Simulation summary

[r2SCAN] Sc3Ge2 [P4/mbm, tetragonal], boron at an interstitial site: volume that one added B atom takes up = 7.1 Å³, change of the cell's net moment with one B atom added = 0.46 μB
[r2SCAN] CaBa2O3 [P-3m1, trigonal], boron at an interstitial site: volume that one added B atom takes up = 10.8 Å³, change of the cell's net moment with one B atom added = 0.00 μB